| Compound | Space group | System | Functional | Remark | Result |
|---|---|---|---|---|---|
| ferroelectric orthorhombic hafnium(IV) oxide | - | Y atom occupying a Hf lattice site adjacent to a Zr atom occupying a Hf lattice site (YHf–ZrHf), charge 0, spin 1/2, about C1 symmetry, nucleus: Hf with 7 O at 2.03 to 2.25 Å, 2.25 Å from the atom with the most spin | HSE06 | the electron may be partly the host's own; the isotropic part lacks core polarization | hafnium-177 hyperfine interaction tensor eigenvalue closest to zero -8.65 MHz; hafnium-177 hyperfine interaction tensor eigenvalue with the middle absolute value -9.28 MHz; ¹⁷⁷Hf principal hyperfine coupling constant (largest in magnitude) -9.76 MHz |
| F-terminated α-quartz SiO2(0001) (9.7 F/nm²) | - | etch step (*O)2SiF2 + HF(g) + H2O(g) → (*O)SiF3 + *OH + H2O(g) (HF breaking the Si-O back bond, with H2O as the proton's relay), A_cell = 1.44 nm² | RPBE//r²SCAN+rVV10 | not checked against measurements; a better way to the gas may need less; a state may be no true minimum | desorption energy of the gas-phase product 0.20 eV |
| hexagonal elemental ruthenium | P63/mmc, no. 194 | (0001) cleavage through a layer of substitutional Al on Ru sites, 5.26 Al atoms/nm² (1 per 3 primitive surface cells), charge-neutral supercell, cleaved between atomic layers 2.13 Å apart | RPBE on rescaled r²SCAN geometries | not checked against measurements | energy per unit cross-sectional area to cleave into two relaxed surfaces 4.09 J m⁻² |
| Si(100)-(2×1), with one H on each dimer atom | - | reaction Si-H* + Ti(C5Me5)(OMe)3 → Si-Ti(C5Me5)(OMe)2* + MeOH (ligand exchange on a hydrogen-ended surface), 1.18 nm² cell | HSE06-D3(BJ)//r²SCAN+rVV10 with a ωB97M-V cluster correction | not checked against measurements | reactant adsorption energy (negative if bound) -0.86 eV; overall reaction energy ΔE (isolated reactants → isolated products) 0.45 eV; ΔE_rxn from separated reactants to products still adsorbed on the surface 0.34 eV; desorption energy E_des of the gaseous product 0.11 eV |
| wurtzite aluminium nitride | - | Ru at an interstitial site (Ru(i)), charge state +2 | HSE06 | - | nearest-neighbor Ru–N distance (3 N atoms) 2.13 Å; spring constant along the Ru–N axis for each of the 3 nearest N atoms 11.3 eV/Å²; distance from Ru to each of its 4th through 6th closest N neighbors 2.20 Å; Ru–N stretching force constant for the 4th to 6th nearest N atoms 7.3 eV/Å²; nearest-neighbor Ru–Al distance (3 Al atoms) 2.22 Å; spring constant along the Ru–Al axis for each of the 3 nearest Al atoms 15.0 eV/Å² |
| bare β-Ga2O3(010) | - | surface O atom (bonded to H and 2 Ga; level with the adsorbate-free surface's top heavy atom) beside reacted HF (split into F (on Ga) and H (on O)), coverage 0.73 per nm² | r²SCAN ΔSCF on r²SCAN+rVV10 geometries | its lab check passed, but had no case like this; the surface is metastable, as it has a lower form; other products may be lower | O 1s core-level binding energy (CLBE, from the surface's pre-adsorption vacuum level, aligned to one measured peak) 538.69 eV; O 1s chemical shift referenced to the substrate's own O 1s line 2.35 eV; O 1s core-level shift excluding final-state screening, relative to the same line of the substrate 1.46 eV; ΔBE_final(O 1s) vs. substrate peak 0.89 eV |
| cubic molybdenum | Im-3m, no. 229 | (100) cleavage through a layer of substitutional Hf on Mo sites, 2.52 Hf atoms/nm² (1 per 4 primitive surface cells), charge-neutral supercell, cleaved between atomic layers 1.58 Å apart | r2SCAN | r2SCAN probably overstates the clean faces' magnetism | tensile stress across the cleavage plane when rigidly opened by 2.2 Å 12.4 GPa |
| cubic ordered Mg0.75Cd0.25Te | P-43m, no. 215 | Sb atom occupying a Mg lattice site (SbMg), alloy with an ordered atomic arrangement | DD-RSH-CAM | a charge may not be stable | most positive thermodynamically stable charge state 3 e; lowest stable defect charge state -2 e |
| BN | F-43m | C on B's site next to a vacancy of B, charge 0, spin 1, about Cs symmetry, nucleus: B with 4 N at 1.52 to 1.59 Å, 3.05 Å from the atom with the most spin, mean of 2 alike | r²SCAN on HSE06 geometries | - | e²qQ/h for ¹¹B -0.45 MHz; Voronoi spin population of the atom -0.005 electrons |
| β-Si3N4 (0001) surface without adsorbates | - | intact adsorbed N2O, θ = 0.67 nm⁻² | r²SCAN on r²SCAN+rVV10 geometries | the surface is metastable, as it has a lower form | ΔVL on adsorption with respect to the adsorbate-free substrate 0.10 eV |
| elementary step RhCl3* → RhCl2* + Cl* on H-covered Rh(111) with 11.9 preadsorbed H atoms per nm² | - | slab cell with a surface area of 1.01 nm² | harmonic transition-state theory on RPBE//rev-vdW-DF2 | may be too fast, as any rise to the separated fragments isn't counted | log10 kf(200 °C) in s⁻¹ 10.0; log10 kf(300 °C) in s⁻¹ 10.5; log10 kf(400 °C) in s⁻¹ 10.8; log10 of the reactive sticking probability at 300 °C, assuming no blocking by the layer 0.0 |
| amorphous multicomponent oxide with In, Ga and Zn cations in a mole ratio of 3:1:1 | - | O atom (bonded to 3 In and 1 Zn; 3.81 Å from the defect) at interstitial H (charge -1; as a hydroxyl; nearest metals Zn at 2.3 Å, In at 2.5 Å, Zn at 2.5 Å, In at 2.7 Å and In at 3.0 Å) | HSE06 on r²SCAN geometries | such values missed their lab check; a learned potential made the glass; metals trap two of the electrons, and in HSE06 such forms are almost never as stable as charge +1 | ¹⁷O quadrupolar coupling constant C_Q 1.77 MHz |